Calculated properties

## HfZrO4 (I41/a)
GGA-PBEsol results
ΔE relative to Pmmn: -0.16 meV atom⁻¹